Calculated properties

formula  space group  functional  remark  energy of formation [eV per atom]
rhombohedral SnGe₄SeTe₄  R3m  MACE-MPA-0 (machine-learned potential)  doubtful: it includes the strain energy of another functional's geometry  -0.17
rhombohedral Al₂PAs  R3m  MS2  -  -0.67
orthorhombic sodium manganese zirconium fluoride NaMnZrF₇  Cmcm  PBE+U  -  -3.54
orthorhombic hafnium zirconium nitride HfZr₂N₃  Immm  PET-OMat-S (machine-learned potential)  -  -1.82
orthorhombic lanthanum chromium boride LaCr₂B₆  Immm  DFT (r2SCAN)  -  -0.50
tetragonal hafnium zirconium niobium nitride HfZrNbN₃  I4mm  SevenNet-l3i5 (machine-learned potential)  -  -1.51
trigonal Zr₄S₂Se₃Te₃  P3m1  DFT (r2SCAN)  doubtful: it includes the strain energy of another functional's geometry  -1.28
tetragonal SrHfSb₂Se₂  P4mm  WC  -  -0.96